Crystal  Symmetry  System  Functional  Remark  Result
AlN  P63mc  ordered substitutional alloy with Sn occupying 1/8 of the Al sites, wz-Al7SnN8, charge-neutral, SG Cm, stretched along [0001] under uniaxial stress conditions  RPBE  may be of another magnetic state; the cell distorts with no load, and only one orientation of that was followed  tensile stress (true) at 11.2% extension 24.6 GPa; tensile stress (true) at 11.6% extension 24.5 GPa; tensile stress (true) at 11.9% extension 24.2 GPa; tensile stress (true) at 12.2% extension 23.9 GPa
α-BeO  -  Be-site Ir (Ir_Be)  DFT-r2SCAN  this charge state isn't settled  Bader charge of the Ir atom in charge state 0 0.93 e